PET-OMat-S (machine-learned potential) predicts that rhombohedral Mn2NiAuSb2 in R3m (-1% biaxial strain in the (0001) plane) has a volume of 19.5 Å³/atom. PET-OMat-S (machine-learned potential) predicts that cubic ScCo3C in Pm-3m has a volume of 11.0 Å³/atom. DFT-PBEsol gives orthorhombic Ga3Al2As2Sb3 in Imm2 a volume of 26.4 Å³/atom. DFT-PBE gives InBSb2 in P-4m2 (+1% biaxial strain in the (001) plane) a volume of 26.8 Å³/atom.